| Compound | Space group | System | Functional | Remark | Result |
|---|---|---|---|---|---|
| As vacancy–O complex in the interface region of Al2O3 on the Ga-terminated (001) surface of GaAs | - | 1.7 Å from interface 1 into the GaAs, whose upper (001) face is cation-terminated and abuts Al2O3 | HISS | one site in one model; the defect moves or rebonds away from this site; includes a wider rearrangement of the stack; a lower state of another sort isn't counted; not checked against measurements | passivation reaction energy (negative if exothermic) exchanging atoms with O2 molecules (Fermi level at mid-gap of GaAs) -3.38 eV; passivation reaction energy (negative if exothermic) from H2O, releasing H2 (Fermi level at mid-gap of GaAs) -0.62 eV |
| 4H-SiC | - | F–vacancy defect pair (F_C–V_C), both on k sites of C, spin moment 1 μB in charge state 0 and 0 μB in charge state -1 | HSE06 | - | mass-weighted displacement ΔQ between the charge states (0/-1) 4.87 amu^½ Å; largest displacement of an atom between the charge states (0/-1) 0.79 Å |
| Ir(111)-(2×2) with 0.25 ML of O in fcc sites | - | surface Ir atom (bonded to O and 9 Ir, and to Ga of the adsorbate; 1.2 Å below the adsorbate-free surface's top heavy atom; one of 2 alike) beside reacted GaCl3 (split into Cl2Ga (on Ir) and Cl (on Ir)), θ = 0.98 nm⁻² | r2SCAN ΔSCF on r2SCAN+rVV10 geometries | its lab check passed, but had no case like this; other products may be lower | core-level Ir 4f7/2 binding energy (from the Fermi level, calibrated to one measured line) 60.65 eV; core-level Ir 4f7/2 binding-energy shift (relative to the substrate's own line) -0.16 eV; initial-state part of the Ir 4f7/2 shift (relative to the substrate's own line) -0.29 eV; final-state (screening) part of the Ir 4f7/2 shift (relative to the substrate's own line) 0.13 eV |
| OsAl | Pm-3m | Re at the Os position | r2SCAN | - | Bader charge of Re -1.54 e; magnetic moment of Re 0 μB; relaxation volume 1.3 Å³; shortest Re-Al distance 2.65 Å; shortest Re-Os distance 2.94 Å |
| zinc-blende AlP | F-43m | Mn at the Al position | HSE06 | - | distance from the Mn atom to its nearest neighbour, P (charge +1) 2.40 Å; displacement of the Mn atom from the lattice site (charge +1) 0.03 Å; distance from the Mn atom to its nearest neighbour, P (charge 0) 2.41 Å; displacement of the Mn atom from the lattice site (charge 0) 0.01 Å; distance from the Mn atom to its nearest neighbour, P (charge -1) 2.43 Å; displacement of the Mn atom from the lattice site (charge -1) 0.02 Å |
| reaction Si2Cl6* → 2 SiCl3* on Co/Si-terminated CoSi(100) precovered with 13.7 Si per nm² | - | 1.17 nm² surface supercell | harmonic transition-state theory on rev-vdW-DF2 | this method missed its lab check on clean surfaces' barriers; the barrier may be too low, as DFT didn't follow the whole path; DFT didn't follow the whole path; may be too fast, as any rise to the separated fragments isn't counted | log10 of the forward rate constant in s⁻¹ (200 °C) 7.0; log10 of the forward rate constant in s⁻¹ (300 °C) 7.9; log10 of the forward rate constant in s⁻¹ (400 °C) 8.6; log10 of the reaction probability per collision from the gas (300 °C) -4.1 |
| reaction SiH3CH3* → CH3* + SiH3* on Si-terminated tetragonal WSi2(112) precovered with 4.8 CH3 per nm² | - | 1.24 nm² surface supercell | r2SCAN+rVV10//rev-vdW-DF2 | not checked against measurements | reaction energy (each species adsorbed separately) 0.78 eV |
| SiO2 (amorphous, F coverage 4.1 nm⁻²) | - | etch step (*O)SiF3 + *Si-F → *O-*Si + SiF4(g) (SiF4 leaving, with a neighbour's F; once the site has reacted with 2 HF), reaction site: Si, initial bonds to F: 1.56, 1.57 and 1.57 Å, to O: 1.60 Å, bond broken: 1.60 Å, cell area: 1.45 nm² | r2SCAN+rVV10 | this method missed its lab check on barriers; one patch of a glass that a learned potential made; one site of one small amorphous model; the surface is metastable, as it has a lower form | activation barrier 3.39 eV; reverse barrier (from the adsorbed products) 1.24 eV |
| antiparallel bilayer of H-WTe2 on HfS2 sliding from AbC AcA to AbC BaB stacking | - | site order bottom to top, uppercase = anion, coherently strained layers | r2SCAN+rVV10 | not checked against measurements | lattice constant 3.582 Å; biaxial strain of the HfS2 layer -1.23 %; biaxial strain of the H-WTe2 layer 1.18 % |
| Mn_6 cluster on TiN(111) with O at 100% of the next-layer N sites | - | energetically preferred flat adsorption geometry | r2SCAN+rVV10 | an idealized termination | shortest Mn-Mn distance within the cluster 2.90 Å; shortest distance to a surface O atom 2.08 Å; net Bader charge on the cluster 5.03 e; net Hirshfeld spin moment on the cluster 0.7 μB; adhesion energy against the free cluster frozen in this shape (positive if bound) 10.53 eV |
| surface reaction PtF4_ads → PtF3_ads + F_ads on single-crystal Pt(111) | - | - | rev-vdW-DF2 | - | Pt-F distance in the transition state (breaking bond) 2.40 Å; magnitude of the transition state's imaginary frequency (rigid slab) 115 cm-1; net Bader charge on the adsorbate in the transition state -1.01 e; zero-point correction to the forward barrier -0.03 eV |
| K-doped tetragonal (P42/nmc) HfO2 with K on 6.25% of cation sites and compensating vacancies on 4.69% of O sites | - | σ = 0, single SQS configuration, Hf30K2O61 | r2SCAN+rVV10 | this method missed its lab check; the polar phase is strongly distorted; the tetragonal cell is distorted, and is tetragonal only on average | energy relative to the polar Pca21 phase -53.9 meV per formula unit |